Simulation summary

1. ScCu2GaO4 (space group P-3m1): LDA (remark: doubtful: it includes the strain energy of another functional's geometry) formation energy per atom -2.1 eV atom⁻¹
2. RuPSe (space group P21/c), under an applied pressure of 12 GPa: r²SCAN lowest q = 0 optical phonon frequency ν_opt (minus sign if imaginary) 142.2 1/cm
3. Mg2Cd2ZnTe5 (space group Imm2): r²SCAN lowest q = 0 optical phonon frequency ν_opt (minus sign if imaginary) 30.17 1/cm, lattice thermal conductivity (κxx + κyy + κzz)/3 at 300 K 4.855 W/m-K, direction-averaged lattice contribution to the thermal conductivity at 300 K with every element isotopically pure 4.968 W/m-K
4. BaCa4O5 (space group C2/m): PBEsol Voigt–Reuss–Hill shear modulus 60.53 GPa, polycrystalline Young's modulus (Hill) 150.8 GPa, ν_VRH 0.245, aggregate compressional wave velocity VP 6.559 km/s, transverse acoustic velocity vT in polycrystalline form 3.810 km/s
5. ScTa2Ru3 (space group P4/mmm): PET-OMAD-S (machine-learned potential) formation energy per atom -0.5 eV atom⁻¹
6. MgO2 (space group Pa-3), -1.5% biaxial strain in the (001) plane: optB88-vdW lowest q = 0 optical phonon frequency ν_opt (minus sign if imaginary) 218.3 1/cm
7. CoV2O6 (cobalt metavanadate) (space group C2/m): PBEsol formation energy per atom -2.0 eV atom⁻¹
8. NaRa2O6Cl (space group Fm-3m): PBEsol formation energy per atom -1.3 eV atom⁻¹